First-principles data

| formula | system | theory | remark | result |
|---|---|---|---|---|
| the aqueous cleavage of the Si-Si bond of Si(SiH3)3-SiH3 (a cluster model of silicon) by water (helped by H3PO4) | 3 further explicit waters, etchant at 1 mol/L, associative path | r²SCAN-D4/SMD//B3LYP-D4 | this method missed its lab check | Gibbs free energy of association of the separated reactants into the reactant complex at 25 °C 28.0 kJ mol⁻¹; free energy of intermediate 1 (adduct) at 25 °C with respect to the separated reactants 153.2 kJ mol⁻¹; Gibbs free energy ΔG at 25 °C of the second transition state, in which the Si–Si bond breaks, referenced to infinitely separated reactants 164.9 kJ mol⁻¹; G_rel of intermediate 2 after bond scission and attachment of a new group to the center (25 °C, reference: separated reactants) 150.9 kJ mol⁻¹; Gibbs free energy change from the separated reactants to the product complex at 25 °C -1.0 kJ mol⁻¹ |
| aqueous acid attack by H3O⁺ on cluster-modeled HfO2 (HfF3-OHf(OH)3) with hydrolytic Hf-O bond rupture | 3 further explicit waters, etchant at 1 mol/L, hydrolysis | ωB97M-V/SMD//B3LYP-D4 | this method missed its lab check; includes the metal's uptake of water; the metal may hold too few waters; forms with a further bridge, which can be much lower, were left out | Gibbs free energy of association of the separated reactants into the reactant complex at 25 °C -155.4 kJ mol⁻¹; G(TS) − ΣG(isolated reactants) for Hf–O bond cleavage at 25 °C -83.4 kJ mol⁻¹; Gibbs free energy change from the separated reactants to the product complex at 25 °C -108.1 kJ mol⁻¹ |
| reaction of H2SO4 with Al(OH)2(H2O)–OAl(OH)2(H2O) (model compound for Al2O3) that cleaves the Al–O linkage in aqueous solution | 3 further explicit waters, etchant at 1 mol/L, its parts already together, a path on which the metal first binds the new group | ωB97M-V/SMD//B3LYP-D4 | this method missed its lab check; includes the metal's uptake of water; the metal may hold too few waters; forms with a further bridge, which can be much lower, were left out | Gibbs free energy of association of the separated reactants into the reactant complex at 25 °C -86.8 kJ mol⁻¹; first transition-state free energy with respect to infinitely separated reactants (aluminum–oxygen bond formation and hydrogen transfer, 25 °C) -60.5 kJ mol⁻¹; Gibbs free energy change from the separated reactants to the product complex at 25 °C -90.6 kJ mol⁻¹ |
| the aqueous cleavage of the Si-Si bond of SiH(OH)2-SiH3 (a cluster model of silicon) by HF2⁻ with NH4⁺ | 3 further explicit waters, etchant at 1 mol/L, its parts already together, associative path | LC-ωPBE-D3(BJ)/SMD//B3LYP-D4 | this method missed its lab check | Gibbs free energy of association of the separated reactants into the reactant complex at 25 °C 18.8 kJ mol⁻¹; relative Gibbs energy of TS1 (Si-F formation, 25 °C, separated reactants taken as zero) 51.2 kJ mol⁻¹; free energy of intermediate 1 (adduct) at 25 °C with respect to the separated reactants 39.9 kJ mol⁻¹; Gibbs free energy ΔG at 25 °C of the second transition state, in which the Si–Si bond breaks, referenced to infinitely separated reactants 78.4 kJ mol⁻¹; G_rel of intermediate 2 after bond scission and attachment of a new group to the center (25 °C, reference: separated reactants) 62.0 kJ mol⁻¹; Gibbs free energy change from the separated reactants to the product complex at 25 °C -103.6 kJ mol⁻¹ |
| water-induced Hf–O bond scission in aqueous Hf(OH)3-OHf(OH)3 (a molecular model of HfO2) | 4 further explicit waters, in pure water, hydrolysis | LC-ωPBE-D3(BJ)/SMD//B3LYP-D4 | this method missed its lab check; includes the metal's uptake of water; the metal may hold too few waters; forms with a further bridge, which can be much lower, were left out | Gibbs free energy of association of the separated reactants into the reactant complex at 25 °C -116.4 kJ mol⁻¹; G(TS) − ΣG(isolated reactants) for Hf–O bond cleavage at 25 °C -56.9 kJ mol⁻¹; Gibbs free energy change from the separated reactants to the product complex at 25 °C -89.5 kJ mol⁻¹ |
| oxidation of the Si-Si bond in the silicon cluster model SiH2F-SiH3 by aqueous H2O2/HCl | 3 further explicit waters, etchant at 1 mol/L, its parts already together, one-step oxidation | PBE0-D3(BJ)/SMD//B3LYP-D4 | this method missed its lab check | Gibbs free energy of association of the separated reactants into the reactant complex at 25 °C 19.2 kJ mol⁻¹; TS free energy vs. isolated reactants (3 new Si-O bonds, Si-Si and O-O cleaved, 2 H transfers) at 25 °C 84.6 kJ mol⁻¹; Gibbs free energy change from the separated reactants to the product complex at 25 °C -496.2 kJ mol⁻¹ |
| scission of the Sn-O linkage in Sn(OH)3-OIn(OH)2(H2O), a cluster model for an oxide containing In, Ga, Zn or Sn such as IGZO or ITO, by HF in water | 3 further explicit waters, etchant at 1 mol/L, a path on which the metal first binds the new group | ωB97M-V/C-PCM//B3LYP-D4 | this method missed its lab check; includes the metal's uptake of water; the metal may hold too few waters; forms with a further bridge, which can be much lower, were left out | Gibbs free energy of association of the separated reactants into the reactant complex at 25 °C -102.8 kJ mol⁻¹; relative Gibbs energy of TS1 (Sn-F formation, 25 °C, separated reactants taken as zero) -78.3 kJ mol⁻¹; Gibbs energy of the Sn–O cleavage transition state (TS2) at 25 °C measured from the reactants at infinite separation -98.9 kJ mol⁻¹; Gibbs free energy change from the separated reactants to the product complex at 25 °C -104.7 kJ mol⁻¹ |
| Ge–Si bond cleavage in Ge(SiH3)(OH)2-SiH3 (a cluster model of SiGe) by OH⁻ in aqueous solution | 1 further explicit water, etchant at 1 mol/L, associative path | ωB97M-V/C-PCM//B3LYP-D4 | this method missed its lab check; with so few waters the separated reactants lie too high, so the etchant seems too reactive | Gibbs free energy of association of the separated reactants into the reactant complex at 25 °C -22.1 kJ mol⁻¹; first transition-state free energy with respect to infinitely separated reactants (germanium–oxygen bond formation and hydrogen transfer, 25 °C) -5.8 kJ mol⁻¹; free energy of intermediate 1 (adduct) at 25 °C with respect to the separated reactants -12.0 kJ mol⁻¹; Gibbs energy of the Ge–Si cleavage transition state (TS2) at 25 °C measured from the reactants at infinite separation 28.2 kJ mol⁻¹; G_rel of intermediate 2 after bond scission and attachment of a new group to the center (25 °C, reference: separated reactants) 18.6 kJ mol⁻¹; ΔG‡ for H transfer via TS3 measured from the separated reactants at 25 °C 29.1 kJ mol⁻¹ |
| the aqueous cleavage of the Si-O bond of SiH(CH3)2-OSiH3 (a cluster model of a silylated oxide or low-k film) by H3PO4 | 3 further explicit waters, etchant at 1 mol/L, direct path with no adduct | ωB97M-V/SMD//B3LYP-D4 | this method missed its lab check | Gibbs free energy of association of the separated reactants into the reactant complex at 25 °C 25.3 kJ mol⁻¹; transition-state free energy relative to infinitely separated reactants at 25 °C (new Si–O bond forms as old Si–O bond breaks, with 2 H transfers) 88.7 kJ mol⁻¹; Gibbs free energy change from the separated reactants to the product complex at 25 °C 22.3 kJ mol⁻¹ |
| F⁻-induced Zr–O bond scission in the ZrO2 model cluster Zr(OH)3-OZr(OH)3 in water | 2 further explicit waters, etchant at 1 mol/L, a path on which the metal first binds the new group | PBE0-D3(BJ)/SMD//B3LYP-D4 | this method missed its lab check; includes the metal's uptake of water; the metal may hold too few waters; forms with a further bridge, which can be much lower, were left out | Gibbs free energy of association of the separated reactants into the reactant complex at 25 °C -28.1 kJ mol⁻¹; relative Gibbs energy of TS1 (Zr-F formation, 25 °C, separated reactants taken as zero) -9.8 kJ mol⁻¹; ΔG for forming the first intermediate, with the bond unbroken and a new non-water ligand on the metal, from the separate reactants at 25 °C -64.3 kJ mol⁻¹; G_rel of the 2nd TS (H transfer, 25 °C, reference: reactants at infinite separation) -22.1 kJ mol⁻¹; ΔG(IM2) relative to isolated reactants (bond unbroken, new metal-bound group other than H₂O, T = 25 °C) -62.9 kJ mol⁻¹; G(TS3, Zr-O breaking) − ΣG(isolated reactants) at 25 °C -18.3 kJ mol⁻¹ |
| the aqueous cleavage of the Si-Si bond of Si(OH)3-Si(GeH3)3 (a cluster model of SiGe) by F⁻ | 3 further explicit waters, etchant at 1 mol/L, associative path | LC-ωPBE-D3(BJ)/SMD//B3LYP-D4 | this method missed its lab check | Gibbs free energy of association of the separated reactants into the reactant complex at 25 °C 19.3 kJ mol⁻¹; relative Gibbs energy of TS1 (Si-F formation, 25 °C, separated reactants taken as zero) 51.8 kJ mol⁻¹; free energy of intermediate 1 (adduct) at 25 °C with respect to the separated reactants 30.6 kJ mol⁻¹; Gibbs free energy ΔG at 25 °C of the second transition state, in which the Si–Si bond breaks, referenced to infinitely separated reactants 56.1 kJ mol⁻¹; G_rel of intermediate 2 after bond scission and attachment of a new group to the center (25 °C, reference: separated reactants) 27.9 kJ mol⁻¹; ΔG‡ for H transfer via TS3 measured from the separated reactants at 25 °C 35.0 kJ mol⁻¹ |
| aqueous cleavage of the Si-Si bond of Si(OH)-Si at a corner of a ten-atom cage cut from silicon and capped with H, as on a (111) face (a cluster model of silicon) by F⁻ with NH4⁺ | 3 further explicit waters, etchant at 1 mol/L, its parts already together, associative path | ωB97M-V/C-PCM//B3LYP-D4 | this method missed its lab check | Gibbs free energy of association of the separated reactants into the reactant complex at 25 °C 19.1 kJ mol⁻¹; relative Gibbs energy of TS1 (Si-F formation, 25 °C, separated reactants taken as zero) 49.8 kJ mol⁻¹; free energy of intermediate 1 (adduct) at 25 °C with respect to the separated reactants 31.4 kJ mol⁻¹; G_rel of intermediate 2 after bond scission and attachment of a new group to the center (25 °C, reference: separated reactants) 44.0 kJ mol⁻¹; ΔG‡ for H transfer via TS3 measured from the separated reactants at 25 °C 67.0 kJ mol⁻¹; Gibbs free energy change from the separated reactants to the product complex at 25 °C -45.0 kJ mol⁻¹ |
| the aqueous cleavage of the In-O bond of In(OH)2(H2O)-OIn(OH)2(H2O) (a cluster model of In2O3) by two HF | 3 further explicit waters, etchant at 1 mol/L, its parts already together, a path on which the metal first binds the new group | r²SCAN-D4/SMD//B3LYP-D4 | this method missed its lab check; includes the metal's uptake of water; the metal may hold too few waters; forms with a further bridge, which can be much lower, were left out | Gibbs free energy of association of the separated reactants into the reactant complex at 25 °C -108.9 kJ mol⁻¹; relative Gibbs energy of TS1 (In-F formation, 25 °C, separated reactants taken as zero) -90.0 kJ mol⁻¹; ΔG for forming the first intermediate, with the bond unbroken and a new non-water ligand on the metal, from the separate reactants at 25 °C -124.1 kJ mol⁻¹; Gibbs free energy of TS2 (In–F bond formation) relative to the separated reactants at 25 °C -90.8 kJ mol⁻¹; ΔG(IM2) relative to isolated reactants (bond unbroken, new metal-bound group other than H₂O, T = 25 °C) -132.9 kJ mol⁻¹; G(TS3, In-O breaking) − ΣG(isolated reactants) at 25 °C -93.4 kJ mol⁻¹ |